| Crystal | Symmetry | Case | Theory | Remark | Result |
|---|---|---|---|---|---|
| non-crystalline SiO2 carrying 4.1 fluorine atoms per nm² of surface | - | C atom (bonded to 2 H, N and C; one of 4 alike) of intact adsorbed Hf(NEtMe)4, θ = 0.69 nm⁻² | r²SCAN on r²SCAN+rVV10 geometries | one small patch, and a learned potential made the glass; the surface is metastable, as it has a lower form | atoms-in-molecules (AIM) charge on C in the ground state 0.46 e; Bader charge of C with the core hole (hole charge included) -0.70 e; increase in the adsorbate's Bader electron population with the core hole (an overestimate of the charge transfer) 0.08; difference between the highest and lowest initial-state C 1s shifts of like atoms 0.41 eV |
| 4H-SiC | P63mc | Cl on C's site next to Ga on Si's site, 4H polytype, charge +2, on the C site with 4 Si at 1.89 Å and the Si site with 4 C at 1.89 to 1.90 Å | r2SCAN | - | C Bader charge (mean of 3 atoms, 4.1 Å from defect centre) -2.77 e |
| pristine copper (100) substrate | - | C atom (in CO; bonded to O, and to 4 Cu of the surface) of reacted W(CO)6 (split into C5O5W (on Cu) and CO (on Cu)), θ = 0.99 nm⁻² | r²SCAN on r²SCAN+rVV10 geometries | other products may be lower | atoms-in-molecules (AIM) charge on C in the ground state 0.58 e; Bader charge of C with the core hole (hole charge included) -0.12 e; increase in the adsorbate's Bader electron population with the core hole (an overestimate of the charge transfer) 1.19 |
| bare, unpassivated (-111) surface of the monoclinic polymorph of HfO2 | - | C atom (in C2F3O2; bonded to 2 O and C) of reacted CF3COOH (split into C2F3O2 (on Hf) and H (on O)), θ = 0.76 nm⁻² | r²SCAN on r²SCAN+rVV10 geometries | other products may be lower | atoms-in-molecules (AIM) charge on C in the ground state 1.78 e |
| amorphous Al2O3 surface at a coverage of 7.2 OH per nm² | - | C atom (in a molecule with no bond to the surface; bonded to 3 H and Hf; one of 2 alike) of intact adsorbed HfCp2Me2, θ = 0.90 nm⁻² | r²SCAN on r²SCAN+rVV10 geometries | one small patch, and a learned potential made the glass; the surface is metastable, as it has a lower form | atoms-in-molecules (AIM) charge on C in the ground state -0.47 e; Bader charge of C with the core hole (hole charge included) -1.21 e; increase in the adsorbate's Bader electron population with the core hole (an overestimate of the charge transfer) 0.05; difference between the highest and lowest initial-state C 1s shifts of like atoms 0.32 eV |
| bare β-Si3N4(10-10) | - | C atom (bonded to 3 H and N; one of 2 alike) of intact adsorbed HNMe2, coverage 0.76 per nm² | r²SCAN on r²SCAN+rVV10 geometries | a bond of the surface opens | atoms-in-molecules (AIM) charge on C in the ground state 0.18 e; Bader charge of C with the core hole (hole charge included) -0.81 e; increase in the adsorbate's Bader electron population with the core hole (an overestimate of the charge transfer) 0.12; difference between the highest and lowest initial-state C 1s shifts of like atoms 0.22 eV |
| (2×1)-reconstructed Si(100) surface with each dimer atom capped by one Cl | - | C atom (in C13H17HfO; bonded to 3 C and Hf; one of 2 alike) of reacted Hf(MeCp)2Me(OMe) (split into C13H17ClHfO (with Cl from the slab, with no bond to the surface) and CH3 (on Si)), θ = 0.42 nm⁻² | r²SCAN on r²SCAN+rVV10 geometries | other products may be lower | atoms-in-molecules (AIM) charge on C in the ground state -0.07 e; Bader charge of C with the core hole (hole charge included) -1.26 e; increase in the adsorbate's Bader electron population with the core hole (an overestimate of the charge transfer) 0.09; difference between the highest and lowest initial-state C 1s shifts of like atoms 0.20 eV |